First-principles data

When the initial uptake of HfCl4 after the inhibitor (dimethylamino)trimethylsilane (100 Pa; a layer with a one-molecule gap in each cell wherever it stays) on Cu(111) (bare) versus the hydroxylated monoclinic ZrO2(-111) surface (4.5 bridging OH groups per nm²) (precursor at 10 Pa) is calculated with transition-state theory on optB88-vdW//r2SCAN+rVV10 (no better than guessing on published processes) (remark: r2SCAN+rVV10 missed its lab check on sticking probabilities; first steps on ideal surfaces, not a film's selectivity; the limits are for a further step that takes 1 s or no time; this approach missed its lab check on selectivity), the lower limit of log10 of the uptake rate on Cu(111) over that on ZrO2 (150 °C) is -8.1 and the upper limit of log10 of the uptake rate on Cu(111) over that on ZrO2 (150 °C) is 0.0.